SiHCl₃* on Si-terminated IrSi(011) (b < a < c) at a preadsorbed Ir coverage of 19.1 nm⁻², supercell area of 1.57 nm² | rev-vdW-DF2 (remark: the surface itself rearranges; it may split as it lands) | Bader charge on the adsorbate (net) 0.09 e | adsorption-induced work function change -0.49 eV | highest harmonic vibrational frequency of the adsorbate 2161 cm^-1